Simulation summary

formula, system, method, remark, ⁷¹Ga quadrupolar coupling constant C_Q [MHz]
amorphous InGaZnO4 of low density (5.24 g/cm³), "Ga atom (bonded to 4 O; 1.80 Å from the defect) at an O vacancy (charge 0; the missing O was bonded to 2 Ga and 1 Zn; nearest metals Ga at 1.7 Å, Ga at 1.8 Å, Zn at 1.9 Å, Zn at 2.9 Å and Zn at 3.6 Å)", HSE06 on r2SCAN geometries, such values missed their lab check; a learned potential made the glass, -19.2